Computed values

PET-OMAD-S (machine-learned potential) run on SrZnCdGeSi (space group C2) (remark: doubtful: the cell and its end members may not have kept one structure) finished: formation energy referenced to the I4mm phases of SrZn₂GeSi and SrCd₂GeSi = 24.38 meV atom⁻¹